Simulation summary

| crystal | case | theory | remark | ¹⁷O quadrupole coupling constant (C_Q) [MHz] |
|---|---|---|---|---|
| amorphous InGaZnO4 (cooled at 270 K/ps) | O atom (bonded to 2 In, 1 Ga and 1 Zn; 3.34 Å from the defect) at an O vacancy (charge +2; the missing O was bonded to 1 In, 2 Ga and 1 Zn; nearest metals Ga at 2.1 Å, In at 2.2 Å, Ga at 2.3 Å, Zn at 2.4 Å and Ga at 3.6 Å) | HSE06 on r²SCAN geometries | such values missed their lab check; a learned potential made the glass | 3.50 |